Computed values

## TaNbPt (Fmmm)
rev-vdW-DF2 results
DOS within ~0.2 eV of E_F: 0.872 states/eV per atom

## C4H6N2S2Sn (Pmmn)
HSE06+D3 results
calculated lowest direct band-gap energy E_dir: 5.063 eV

## Ni2Se3S (C2/m), ordered C2/m structure with 42% unlike-atom pairs
BEEF-vdW results
remark: doubtful: it includes the strain energy of another functional's geometry
formation energy from the elements: -0.21 eV atom⁻¹

## KBiSeTe (R3m)
DFT-PBEsol results
formation energy from the elements: -0.69 eV atom⁻¹

## Ge10Sn3SiC2 (Cm), [010] axis strained uniaxially by +3.6%
DFT-r2SCAN results
longest Si–neighbour distance in the first coordination sphere: 2.018 Å
average transverse strain: -0.826 %

## TiNi2Au (P4/mmm)
DFT-PBEsol results
K_0: 200 GPa

## Mn5B6 (Cmmm), spin-polarized, FM
DFT-r2SCAN results
mean atomic volume: 8.2 Å³/atom

## CsLaS2 (R-3m), +1.6% biaxial strain in the (11-20) plane
DFT (LDA) results
direction-averaged hole mass m_h (harmonic mean): 0.802 m_0